Computed values

MACE-MPA-0 (machine-learned potential) gives AgCu2O4 [P-1] (ordered P-1 structure with 67% unlike-atom pairs) an atomic volume of 13.6 A^3/atom. MACE-MPA-0 (machine-learned potential) predicts that CGeSi3 [C2/m] has an atomic volume of 16.5 A^3/atom. PET-OMat-S (machine-learned potential) predicts that Pd3In2 [P-3m1] has an atomic volume of 19.6 A^3/atom. PBEsol gives ordered Cs0.75Na0.25Te [Immm] (under uniaxial strain of +0.8% in the [001] direction) an atomic volume of 47.1 A^3/atom. PET-MAD-S 1.6+D3(BJ) (machine-learned potential) predicts that spinel cadmium aluminum oxide (4 GPa) has an atomic volume of 10.2 A^3/atom. r2SCAN predicts that TiRuNi2Ge2 [P4mm] has an atomic volume of 13.4 A^3/atom. MACE-MPA-0 (machine-learned potential) predicts that Tl6AlGaPtO8 [F-43m] has an atomic volume of 17.0 A^3/atom. PBEsol gives ScGa3C3 [P63/mmc] an atomic volume of 11.9 A^3/atom.